r2SCAN gives TiTaSbO6 (space group P-1) an incompressibility of 120 GPa.